- α-LiAlH4 (P21/c): r2SCAN shifted to the HSE06 gap direct absorption edge (α = 1 μm⁻¹) 6.33 eV, computed absorption threshold measured from the band-gap energy 0.60 eV, direct absorption edge (α = 10 μm⁻¹) 6.61 eV, α_dir(589 nm) 0.00 per μm, maximum theoretical PV efficiency for a 0.5-micrometer-thick absorber (direct absorption only) 0.0 %
- monoclinic nickel chromate (C2/m, No. 12): r2SCAN+U shifted to the HSE06 gap direct absorption edge (α = 1 μm⁻¹) 3.39 eV, computed absorption threshold measured from the band-gap energy 0.20 eV, direct absorption edge (α = 10 μm⁻¹) 3.58 eV, α_dir(589 nm) 0.00 per μm, maximum theoretical PV efficiency for a 0.5-micrometer-thick absorber (direct absorption only) 1.7 %